First-principles data

Calculations on the reaction H* + H* → H2(g) (recombinative desorption; both atoms leave one Si atom) with both atoms from the first of two neighbouring top atoms that aren't dimerised (SiH-H and SiH-H) on H-covered Si(001)-2×1, strained by +1.5% in its plane (2.44 nm² cell) with ωB97M-V//r2SCAN+rVV10 (remark: not checked against measurements; includes a rearrangement after desorption) yield an energy cost of desorbing the gaseous product from the surface of -0.11 eV.
With r²SCAN, we obtain for an O atom (neighbours Ga at 1.91 Å (which has 4 O), In at 2.10 Å (6 O), In at 2.11 Å (5 O); 2.44 Å from the defect) at an O vacancy holding one H (charge -1; as H on metal; the missing O was bonded to 2 In and 2 Ga; nearest metals Ga at 2.0 Å, In at 2.1 Å, In at 2.2 Å, Ga at 2.2 Å and In at 3.5 Å) in amorphous In-Ga-Zn oxide (In:Ga:Zn = 3:2:1) (remark: not checked against measurements; a learned potential made the glass; metals trap two of the electrons, and in HSE06 such forms are almost never as stable as charge +1; without the cell's charged background, about 0.2 eV higher per unit of positive charge; with the core hole its sign may differ) an initial-state O 1s core-level binding energy shift relative to the O average in the defect-free film of -0.54 eV and an O 1s BE shift (initial state only, same atom, defective minus pristine) of -0.57 eV.
Calculations on the reaction Si-O + H2O → Si-OH + H-O of one molecule with one Si-O bond in CaMgSi2O6 in the amorphous state (at one 1.62 Å bond picked as typical, with the attacked Si bonded to 4 O, and the leaving O to 1 Si and 2 Ca at angles of 94° and 108° to the bond) with PBE0-D3(BJ) on r2SCAN+rVV10 geometries (remark: a learned potential made the glass; the highest of 2 saddles; a higher saddle may lie on the way) yield a calculated Γ-point band gap of the cell at the transition state of 6.23 eV.
With PBE0-D3(BJ)/SMD//B3LYP-D4 with no outer waters and a literature proton hydration energy, we obtain for the formation of [CrO3(O2)]²⁻(aq) and H⁺(aq) from [CrO2(O2)(OH)]⁻(aq) (ligand, in any protonation state: peroxide) (remark: the same calculation in ωB97M-V/SMD missed its lab check; the method's mean absolute error on like measurements is 4.1 log units) a pK_a at 25 °C of 16.6.
With r2SCAN on r2SCAN+rVV10 geometries, we obtain for a C atom (bonded to H and 2 C) of intact adsorbed hexafluoroacetylacetone (enol) on HfO2(-111) (monoclinic, fluorinated, F coverage 18.3 nm⁻²) (coverage 0.76 per nm²) (remark: the surface is metastable, as it has a lower form; a bond of the surface opens) a Bader charge on C in the ground state of 0.24 e, a Bader charge on C in the core-hole state, including the charge of the hole of -1.23 e and a screening electrons gained by the adsorbate with the core hole (Bader count, which overstates charge transfer) of 0.09.
With B2GP-PLYP-D3(BJ)//ωB97X-D3(BJ), we obtain for the gas-phase dissociative electron attachment e⁻ + MgCpH → MgCp⁻ + H (remark: not checked against measurements) a 0 K thermochemical threshold energy of 2.00 eV.
Calculations on monoclinic Hf0.5Zr0.5O2 (P21/c) alloyed with La and Ta at 6.25% and 6.25% of the metal sites, respectively (clamped to the polar phase's (001) plane at 0% biaxial strain, in its own lowest orientation, one quasi-random Hf14Zr14La2Ta2O64 cell) with r²SCAN (remark: not checked against measurements) yield a shortest pseudocubic lattice parameter of 5.089 Å, a second-longest pseudocubic lattice parameter of 5.291 Å and a longest edge of the pseudocubic cell of 5.321 Å.
With PBEsol, we obtain for Mo on the Si site at the (112)[1-10] symmetric tilt grain boundary in C11b MoSi2 (one antisite atom per 0.82 nm²) (remark: not checked against measurements) a Rice-Wang change in reversible work of separation per antisite atom (negative if embrittling), antisite atom at its energetically preferred site on either cleaved surface of 0.19 eV.